First-principles data

At the HSE06 level, a neutral O vacancy in SrCu3O4 [P4/mmm] (32-atom cell) (remark: doubtful: the run may have ended in a false, metastable or unconverged electronic or spin state) shows an electronic DOS in a window of about ±0.4 eV centered on the Fermi energy of 0.102 states/eV per atom, a spin polarization near EF of -24.20 %, a M_tot per cell of 4.4 μ_B and a largest local magnetic moment (spin contribution) of 0.729 μ_B. According to N12, a (10-10)-oriented surface of MgAgCl3 [P-31m] (22.7 Å thick) (remark: doubtful: it includes the strain energy of another functional's geometry) has an E_surf of 0.13 J m-2. According to HSE06, Ga_Ge (site 2 of 7) in ordered Sn0.1875Ge0.4375Si0.375 [Cm] (substitution level 1/14) (remark: doubtful) has an energy of substitution of 0.21 eV. According to HISS, a (010)-oriented surface of La3Ni2Ge2 [Immm] (8.6 Å thick) (remark: doubtful: it includes the strain energy of another functional's geometry) has an E_surf of 1.13 J m-2. According to r2SCAN+rVV10, Ag_Cu (site 1 of 5) in AuCu5Sn3Bi3 [P3m1] (substitution level 1/15) has an electronic DOS in a window of about ±0.4 eV centered on the Fermi energy of 0.382 states/eV per atom. At the PBEsol level, a (110)-oriented surface of NiAu3 [P4/mmm] (6.1 Å thick) (remark: doubtful) shows an electronic DOS in a window of about ±0.2 eV centered on the Fermi energy of 1.121 states/eV per atom. At the HSE06 level, a (100)-oriented surface of YFe4As2 [P4_2/mnm] (10.7 Å thick) (remark: doubtful: it includes the strain energy of another functional's geometry) shows an E_surf of 1.47 J m-2. According to HSE06, Ba2N [R-3m] has an electronic DOS in a window of about ±0.2 eV centered on the Fermi energy of 0.373 states/eV per atom and an average Fermi velocity of 4.238 10⁵ m/s. According to WC, Ti3Se4 [P6_3/m] has an electronic DOS in a window of about ±0.4 eV centered on the Fermi energy of 0.625 states/eV per atom. At the HSEsol level, V_Pd^{×} (site 1 of 5) in CrPd14Ag [P4/mmm] (32-atom simulation cell) (remark: doubtful) shows a M_tot per cell of 0.994 μ_B. According to r²SCAN, an ultrathin sheet of WSeTe [Pmmn] (N = 2 layers) has a calculated Eg^dir of 1.206 eV. According to rVV10, ordered Nb2Se0.5S0.5 [Imma] has an E_form of -0.59 eV/atom. At the PBEsol level, Ni substituting for Co (next to 8 Co and 4 Pd) in Co5Pd3 [I4/mmm] (1 in 20) shows an electronic DOS in a window of about ±0.4 eV centered on the Fermi energy of 1.131 states/eV per atom, a spin polarization near EF of -70.71 %, a M_tot per cell of 38.98 μ_B and a largest local magnetic moment (spin contribution) of 1.854 μ_B. According to MACE-MPA-0 (machine-learned potential), AuAlS2 [C2/m] has a Hill-averaged shear modulus GH of 30.99 GPa, a modulus of elasticity (Hill average) of 82.56 GPa, a C11 of 105.7 GPa, a C12 of 44.28 GPa, a C13 of 54.18 GPa and a C33 of 295.7 GPa. At the TM level, V_Zr^{×} (next to 3 C and 3 N) in Hf3Zr2C2N3 [Cm] (30-atom cell, μi = μi(pure element)) (remark: doubtful: it includes the strain energy of another functional's geometry) shows a formation energy of 5.65 eV. According to r2SCAN+D3(BJ)-ATM, P_N (site 2 of 2) in Zr8Al4CN3 [P-3m1] (substitution level 1/9) has an electronic DOS in a window of about ±0.4 eV centered on the Fermi energy of 0.357 states/eV per atom. At the MVS level, Mn2Ni5Ge [Pbam] shows an electronic DOS in a window of about ±0.4 eV centered on the Fermi energy of 0.437 states/eV per atom, a spin polarization near EF of -16.15 % and a largest local magnetic moment (spin contribution) of 3.639 μ_B. At the PBEsol level, a neutral Mn interstitial in La2Zn3MnGe4 [P-4m2] (30-atom cell) shows an electronic DOS in a window of about ±0.4 eV centered on the Fermi energy of 0.449 states/eV per atom, a spin polarization near EF of -25.08 %, a M_tot per cell of 9.67 μ_B and a largest local magnetic moment (spin contribution) of 3.212 μ_B. According to r2SCAN+SOC, Ta substituting for Hf (15-fold site) in Hf2Ni12P7 [P-6] (1 in 4) has an electronic DOS in a window of about ±0.4 eV centered on the Fermi energy of 0.430 states/eV per atom. At the mBEEF level, the (001) surface of MgY2Se3 [I4/mmm] (8.6 Å film) shows an electron work function of 2.22 eV. At the r²SCAN level, BaOsRhP2 [I-4m2] shows a lattice parameter a of 3.993 Å, a c of 12.59 Å, a ρ of 8.148 g/cm3, an average nearest-neighbor distance of 2.551 Å and a mean interatomic distance between osmium and its 4 nearest neighbouring atoms of 2.333 Å. At the r²SCAN level, Sb substituting for Nb in Ta2NbMoSe8 [P-6m2] (1 in 4) (remark: doubtful: it includes the strain energy of another functional's geometry) shows an energy of substitution of 3.98 eV. At the HSE06 level, Pd_Y (15-fold site) in Y5Si3 [P6_3/mcm] (substitution level 1/20) shows an electronic DOS in a window of about ±0.4 eV centered on the Fermi energy of 0.466 states/eV per atom. At the MACE-MPA-0 (machine-learned potential) level, V_Sc^{×} (next to 4 In and 8 Sc) in Sc6ZnIn [P4/mmm] (32-atom cell, μi = μi(pure element)) shows a formation energy of 1.62 eV. According to HSE06, vanadium substituting for tin in strontium orthostannate [P4_2/ncm] (substitution level 1/4) has a calculated HOMO-LUMO gap of 3.050 eV, a M_tot per cell of 1 μ_B and a largest local magnetic moment (spin contribution) of 0.975 μ_B. At the PET-OMat-S (machine-learned potential) level, a (100)-oriented surface of Pd2Au3Sn2 [C2/m] (13.8 Å thick) shows an E_surf of 0.78 J m-2. According to r2SCAN+D3(BJ), a (11-20)-oriented surface of Zr3NbC2N2 [P-6m2] (4.8 Å thick) has an E_surf of 3.36 J m-2. According to r²SCAN, Au2GeBi2 [P-1] has an electronic DOS in a window of about ±0.2 eV centered on the Fermi energy of 0.392 states/eV per atom. At the HSE06 level, Ni_Pd in LaYPd2 [P4/mmm] (substitution level 1/16) (remark: doubtful: it includes the strain energy of another functional's geometry) shows an energy of substitution of 1.40 eV. According to HSE06, Ge_Ag^{×} (site 1 of 2) in Ag2GaGeTe4 [I-4] (32-atom cell, μi = μi(pure element)) (remark: doubtful: it includes the strain energy of another functional's geometry) has a formation energy of 1.52 eV. According to r2SCAN+D4, Mg2Zn2CdO5 [Imm2] (remark: doubtful: it includes the strain energy of another functional's geometry) has a Mg2Zn3O5–Mg2Cd3O5 mixing energy (Imm2 endmembers as reference) of 5.514 meV per atom. According to HSE06, Fe2Sc4SiGe3 [Cm] (remark: doubtful: it includes the strain energy of another functional's geometry) has a FeSc2Si2–FeSc2Ge2 mixing energy (Immm endmembers as reference) of -33.19 meV per atom.